According to r2SCAN+rVV10, the reaction Si-O + H2 → Si-H + H-O of one molecule with one Si-O bond in amorphous Al2SiO5 (at one 1.57 Å bond picked for a low transition state, with the attacked Si bonded to 4 O, and the leaving O to 1 Si and 1 Al at an angle of 121° to the bond) (remark: a learned potential made the glass; the attacked bond doesn't fully break) has a theoretical gap of the cell at Γ (at the transition state) of 4.08 eV and a theoretical gap of the cell at Γ (in the product) of 4.67 eV.